Calculated properties

Calculations on the etch step *RuO3 + *Cl → RuO3Cl(g) (the Ru is an adatom, and takes Cl from the terrace) on Ru(10-10) with 1.1×10¹⁴ Cl/cm² on its terrace (cell area 0.92 nm²) with RPBE//r2SCAN+rVV10 (remark: not checked against measurements; its electronic state is in doubt; r2SCAN+rVV10's magnetism here may be an artefact; the saddle may be that of another motion) yield a barrier height of 0.49 eV and an E_a,rev (from the adsorbed products) of 0.23 eV.

With r2SCAN+rVV10, we obtain for monoclinic P21/c ZrO2 with 18.8% cation-site Tb doping and 4.69% of O sites vacant for charge compensation (unstressed, disorder represented by a single Zr26Tb6O61 quasirandom cell) a mean net Bader charge of Tb of 2.20 e, a mean net Bader charge of Zr of 2.67 e and a mean net Bader charge of O of -1.35 e.

With RPBE//r2SCAN+rVV10, we obtain for the reaction F* + SiF3* → SiF4 (ligand's removal by a reducing agent's fragment; following SiF4 → SiF3* + F*; the grafted Si is bonded to one Co of the surface) on clean Co(0001) (surface supercell of 0.84 nm²) (remark: not checked against measurements) a reaction energy ΔE_r to the isolated products of -0.86 eV and a pre-desorption reaction energy (to adsorbed products) of 0.50 eV.

Calculations on O on P's site next to Si on Ga's site in zinc-blende GaP (F-43m) (charge +1, spin 1/2, about Cs symmetry, nucleus: Ga with 4 P at 2.36 to 2.39 Å, 3.82 Å from the atom with the most spin, mean of 2 alike) with r2SCAN on HSE06 geometries (remark: this charge is never the stable one; the isotropic part lacks core polarization; in a test radical the isotropic part was over 25% off the all-electron value) yield a ⁶⁹Ga isotropic hyperfine coupling of 54.4 MHz and a ⁶⁹Ga anisotropic hyperfine parameter b (A∥ = a + 2b) of 2.21 MHz.

With DFT-HSE06, we obtain for the (Ga_Sn + Ta_Sn) complex in rutile SnO2 (charge +1, spin 1/2, about Cs symmetry, nucleus: O with 1 Ga at 2.16 Å and 2 Sn at 2.19 to 2.21 Å, with the most spin) a ¹⁷O isotropic hyperfine coupling constant of -52.9 MHz, an anisotropic part b of the ¹⁷O hyperfine interaction (A∥ = a_iso + 2b) of -132 MHz, a ¹⁷O quadrupolar coupling constant C_Q of -13.3 MHz, a nuclear quadrupole coupling asymmetry η of 0.16, a Voronoi atomic spin population ρ of 0.903 electrons and a local s-channel spin population (PAW-sphere projection) of 0.013 electrons.

Calculations on the reaction Ge-O-H* + TiCl4 → Ge-O-TiCl3* + HCl (next cycle's ligand exchange; following O-H* + GeCl4 → O-GeCl3* + HCl and then O-GeCl3* + H2O → O-GeCl2(OH)* + HCl and then O-GeCl2(OH)* + H2O → O-GeCl(OH)2* + HCl and then O-GeCl(OH)2* + H2O → O-Ge(OH)3* + HCl; the grafted Ge is bonded to one O of the surface) on α-cristobalite SiO2(101) surface with 4.9 single silanol groups/nm² (simulation cell of area 1.63 nm²) with HSE06-D3(BJ)//r2SCAN+rVV10 yield a calculated pre-reaction bandgap of the thin slab with surface states included of 7.56 eV, an E_HOMO − E_vac of the slab before the reaction step of -8.99 eV, an E_LUMO − E_vac of the slab before reaction of -1.43 eV, a calculated gap between the highest occupied and lowest unoccupied levels of the thin slab at the transition state (surface states included) of 4.50 eV, a calculated gap between the highest occupied and lowest unoccupied levels of the reacted thin slab (surface states included, any gaseous product removed) of 5.22 eV and a vacuum-referenced highest occupied level of the reacted slab once any volatile product has desorbed of -9.16 eV.

With DFT-HSE06, we obtain for W_Ga in GaN (charge +2, spin 1/2, about Cs symmetry, nucleus: N with 1 W at 1.94 Å and 3 Ga at 2.03 Å, 1.94 Å from the atom with the most spin) a PAW-sphere p spin population of the atom of 0.012 electrons.

Calculations on an additional S atom in a-Ta4N5 (averaged over supercells, no ZPE correction) with DFT-r2SCAN (remark: not checked against measurements; a most stable site has a host atom moved to another place, and a lower one may have been missed; a site's energy may be too low, if the glass itself settled; a learned potential made the glass) yield an absorption energy per atom at the most stable site relative to triplet-state S2 gas of -1.96 eV.

With DFT-r2SCAN, we obtain for Mn substituting for Al at the Σ9 (221)[1-10] symmetric tilt grain boundary in CsCl-type NiAl (1.35 solute atoms per nm²) (remark: not checked against measurements; a lower structure may exist) a segregation energy from the same sort of site in bulk NiAl (negative if bound) at the most stable site of -0.16 eV.

With HSE06 on r2SCAN geometries, we obtain for a Zn atom (bonded to 4 O; 2.46 Å from the defect) at interstitial H (charge +1; as a hydroxyl; nearest metals Zn at 2.4 Å, Zn at 2.5 Å, Ga at 2.6 Å, Zn at 2.7 Å and Ga at 3.4 Å) in amorphous ternary oxide containing gallium and zinc in a mole ratio of 1 to 2 (remark: such values missed their lab check; a learned potential made the glass; includes a lasting rearrangement of the glass) a C_Q (e²qQ/h) of ⁶⁷Zn of 30.3 MHz.

With r2SCAN+rVV10, we obtain for one Ca adatom on free-standing monolayer 1H-MoS2 with a 21.8° pentagon-heptagon tilt boundary containing Mo-Mo bonds (remark: not checked against measurements; the saddle is unconfirmed) a barrier to cross the sheet from its landing position of 5.38 eV.

Calculations on the formation of [Cr(H3SiO4)2(H2O)4]⁺ from [Cr(H3SiO4)(H2O)5]²⁺ and H3SiO4⁻ with release of H2O in aqueous solution (ligand, in any protonation state: silicate) with PBE0-D3(BJ)/SMD//B3LYP-D4 with no outer waters (remark: the same calculation in ωB97M-V/SMD missed its lab check; the method's mean absolute error on like measurements is 10.0 log units) yield a log K for binding at 25 °C of 18.9.

Calculations on an In atom (bonded to 5 O; 2.55 Å from the defect) (the higher in coupling of 2 such) at interstitial H (charge +1; as a hydroxyl; nearest metals In at 2.5 Å, In at 2.6 Å, In at 2.6 Å, In at 2.7 Å and In at 3.2 Å) in amorphous mixed oxide of indium, gallium and zinc in the atomic proportions 10:1:1 with DFT-r2SCAN (remark: such values missed their lab check, which had only other elements; a learned potential made the glass; the sign means little, as η is near 1) yield a QCC C_Q for In-115 of 141 MHz and an asymmetry parameter of the nuclear quadrupole interaction of 0.97.

With G0W0@ωB97X-D3(BJ)//ωB97X-D3(BJ), we obtain for gaseous SnMe3(OH) (name: hydroxotrimethyltin) a negative of the energy of occupied level 1 relative to vacuum, counted from the highest, degenerate levels grouped of 10.0 eV.

With HSE06 (relaxed in HSE06), we obtain for interstitial H in amorphous In-Ga oxide (In:Ga = 1:5) (180-atom sample no. 3) (remark: a learned potential made the glass; the activation energy is too high, to judge by measurements) a long-range migration barrier from the lowest-energy site, charge state +1 of 1.59 eV.

Calculations on 2H-MoS2 (P63/mmc) with F on 2.08% of the S sites (7.7×10²⁰ cm⁻³) (bulk layered crystal, periodic array of neutral dopants, at the undoped r2SCAN+rVV10 lattice, site symmetry m, no spin-orbit coupling) with LAK on r2SCAN+rVV10 geometries (remark: not checked against measurements; another form is close in energy, and other methods may prefer it; other states lie between the host-like edges) yield a calculated change in E_g with doping (host-like valence edge to host-like conduction edge) of 0.017 eV.

Calculations on Sn_C in 3C-SiC (F-43m) (defect charge +3, spin moment 3 μ_B, phonon-electron scattering not included) with r2SCAN + T-matrix and Boltzmann transport (remark: this method missed its lab check on dopants that give free carriers; the defect's scattering is probably a little low; leaves out scattering by the defect's spin or reorientation; may not be converged in the phonon mesh) yield a lattice thermal conductivity κ_L (300 K, 1e17 defects/cm³) of 502 W/(m K), a lattice thermal conductivity (LTC) with 1 × 10^18 defects/cm^3 at T = 300 K of 481 W/(m K), a κ_ph (T = 300 K, n_def = 1 × 10¹⁹ cm⁻³) of 382 W/(m K) and a lattice thermal conductivity κ_L (300 K, 1e20 defects/cm³) of 176 W/(m K).

With DFT (LDA), we obtain for Y/V co-substituted rutile TiO2 (1 Y and 1 V per 16 f.u., each replacing one Ti) (most stable of the configurations considered, sp. gr. P1, a ≤ b (ideal rutile axes), single domain at 0 K, cell fixed at its stress-free shape and volume) (remark: the same calculation in r2SCAN+rVV10 missed its lab check; the rutile cell can't hold a distortion that may lower it; the cell is polar, so this may be a frozen ferroelectric's response; undoped rutile TiO2 comes out much too soft) a large-signal ε_r (E ∥ c, ±1 MV/cm) of 222, an induced polarization at 1 MV/cm in the stiffer direction along the c axis of 18.62 μC/cm², a stored energy per unit volume at 1 MV/cm applied along c in the stiffer sense of 8.34 J/cm³, a field-induced polarisation along c at 1 MV/cm, softer sense of 20.45 μC/cm² and an electrostatic energy density stored under a field of 1 MV/cm applied in the softer sense of the c axis of 9.02 J/cm³.

With TASK, we obtain for an O vacancy with added H near the interface of HfO2/SiO2 on Si(001) (model 2) (0.8 Å into amorphous SiO2 from interface 1, the upper Si(001) face against SiO2) (remark: one site in one model; a metastable level in HSE06; the passivant doesn't stay bonded at the defect; includes a wider rearrangement of the stack; the same calculation in HSE06 missed its lab check) a thermodynamic transition level ε(+1/0) relative to the Si valence band maximum of 0.58 eV.

Calculations on Mg on C's site next to N on C's site in C (Fd-3m) (charge -1, C3v symmetry, atom: the defect's N, with 3 C and 1 Mg as neighbours) with DFT-r2SCAN yield an Einstein frequency along the stiffest axis (all other atoms fixed) of 953 1/cm, a second-highest vibrational wavenumber from the single-atom partial Hessian (all other atoms frozen) of 918 1/cm and an Einstein-oscillator wavenumber ν̃_E for one atom vibrating along its axis of smallest force constant in an otherwise rigid lattice of 909 1/cm.

Calculations on cation-codoped polar orthorhombic ZrO2 containing Si (3.12% of cation sites) and Ce (3.12% of cation sites) (fully relaxed, one Zr30SiCeO64 SQS, uniform switching through the tetragonal P4_2/nmc structure) with r2SCAN+rVV10 yield a mean anion displacement relative to the cations of 0.442 Å and an effective anion charge averaged over the switching path of -1.96 e.

Calculations on AlAs (F-43m) with Sn on 6.25% of the Al sites (1.4×10²¹ cm⁻³) (periodic array of neutral dopants, at the undoped r2SCAN lattice, no spin-orbit coupling) with TASK on r2SCAN geometries (remark: not checked against measurements; its carriers are neither clearly free nor bound) yield a net magnetisation per impurity atom of 0.90 Bohr magnetons, a μ(Sn) of 0.15 Bohr magnetons and a magnetization on the sites adjacent to Sn of 0.23 Bohr magnetons.

With DFT-r2SCAN, we obtain for C_Al in AlN (charge 0, Cs symmetry, local vibrational mode: the 3rd highest of 3, mostly of atoms other than the defect's C, in a phonon gap) (remark: its lab check passed, but had no case like this) a wave number within the harmonic approximation of 600 1/cm.

Calculations on V_O with added F near the a-Hf0.5Zr0.5O2/a-SiO2 interface (distance from interface 1 into the amorphous Hf0.5Zr0.5O2: 1.2 Å) with DFT-HSE06 (remark: one site in one model; a nearby site is lower; a lower state of another sort isn't counted; a lower structure may be missing; not checked against measurements) yield a binding energy of F relative to a free F atom (positive if bound), Fermi level at the VBM of amorphous Hf0.5Zr0.5O2 of 2.63 eV and a F binding energy with E_F at midgap of a-Hf0.5Zr0.5O2 (free-atom reference, positive = bound) of 5.29 eV.

Calculations on a Cl atom (bonded to Si, and to Hf of the surface; Cl-Si 2.37 Å, Cl-surface Hf 2.70 Å; one of 2 alike) of intact adsorbed Si2Cl6 on clean (-111)-oriented monoclinic HfO2 surface (θ = 0.76 nm⁻²) with PBEsol ΔSCF on r2SCAN+rVV10 geometries (remark: its lab check passed, but had no case like this; at best metastable, as a reacted form is lower) yield a binding energy E_b of the chlorine 2p3/2 level with respect to the vacuum level of the surface without adsorbates (calibrated to one measured line) of 203.73 eV.

With DFT-HSE06, we obtain for interstitial O near the Al2O3/As-terminated In0.5Ga0.5As(001) interface (3.1 Å into the In0.5Ga0.5As from interface 1, the upper As-terminated (001) face of In0.5Ga0.5As against Al2O3, bonded to 1 As + 1 Ga at charge 0, bonded to 1 Al + 1 Ga at charge -2) (remark: one site in one model; a metastable level; not converged with the cell's size; its depth differs with its charge; this method missed its lab check; includes rebonding) a vertical transition level relative to the valence band maximum of In0.5Ga0.5As, q = -1 → -2 of 1.09 eV, a relaxation energy after the vertical transition from charge -1 to -2 of 0.62 eV and a total mass-weighted displacement, -1/-2 of 13.4 amu^½ Å.

With harmonic transition-state theory on rev-vdW-DF2, we obtain for the reaction Al(C2H5)(EtCp)* → Al(C2H5)* + (EtCp)* on Al-terminated Ni2Al3(10-11) (remark: this method missed its lab check on barriers; an adsorbate's ring lies on the surface, and has nearly left its metal; the saddle has no imaginary mode on a rigid slab; the barrier may be too low, as DFT didn't follow the whole path) a log10 of the forward rate constant in s⁻¹ at 200 °C of 12.4, a log10 of the forward rate constant in s⁻¹ at 300 °C of 12.4 and a log10 of the forward rate constant in s⁻¹ at 400 °C of 12.4.

Calculations on Au_i in GaAs (net spin moment: 1 μB for charge 0, 0 μB for charge -1, metastable defect configuration for charge -1) with DFT-HSE06 (remark: one charge is never the lowest (negative U); such barriers missed their lab check, and real ones can be far lower) yield a classical barrier for electron capture at charge state 0 (configuration-coordinate diagram) of 0.00 eV and an electron capture barrier from Marcus theory (initial charge state 0) of 0.00 eV.

With rev-vdW-DF2 on r2SCAN+rVV10 geometries, we obtain for one Cr atom on a free-standing octahedral (1T) ZrS2 monolayer missing one S atom from its upper face (remark: not checked against measurements) an E_a for penetration of the sheet from above, from the landing site of 1.97 eV, an out-of-plane diffusion barrier across the sheet from the bottom side, from the landing site of 1.82 eV and an activation energy for penetration of the sheet from its lowest-energy site of 2.02 eV.

Calculations on gaseous VCl3(SMe) (name: trichloro(methanethiolato)vanadium) with CCSD(T)//ωB97X-D3(BJ) (remark: not checked against measurements; spin-contaminated) yield a VDE (anion) of 4.00 eV.

With DFT-r2SCAN, we obtain for an O atom (bonded to 2 In and 1 Zn; 3.68 Å from the defect) at an O vacancy (charge 0; the missing O was bonded to 3 In; nearest metals In at 2.0 Å, In at 2.3 Å, In at 2.6 Å, Zn at 3.2 Å and Zn at 3.3 Å) in amorphous ternary oxide containing indium and zinc in a mole ratio of 1 to 1 (remark: not checked against measurements; a learned potential made the glass; it may ionize in a larger cell; with the core hole its sign may differ) an initial-state O 1s core-level shift (CLS) from the mean O binding energy in the defect-free film of -0.14 eV and an O 1s binding energy shift in the initial-state approximation, relative to the same atom without the defect of 0.04 eV.

With HSE06-D3(BJ)//r2SCAN+rVV10, we obtain for the reaction Ga(CH3)3(g) + H* → Ga(CH3)2* + CH4(g) (exchange with a surface group; the two bonds swap partners) at a surface Ge atom next to Ge on hydrogen-terminated Si(001)-2×1 surface (simulation cell of area 2.36 nm²) (remark: its k-points omit Γ, so the gap may be too wide) a calculated pre-reaction bandgap of the thin slab with surface states included of 2.42 eV, an E_HOMO − E_vac of the slab before the reaction step of -5.61 eV, an E_LUMO − E_vac of the slab before reaction of -3.19 eV, a calculated gap between the highest occupied and lowest unoccupied levels of the thin slab at the transition state (surface states included) of 2.41 eV, a calculated gap between the highest occupied and lowest unoccupied levels of the reacted thin slab (surface states included, any gaseous product removed) of 2.41 eV and a vacuum-referenced highest occupied level of the reacted slab once any volatile product has desorbed of -5.44 eV.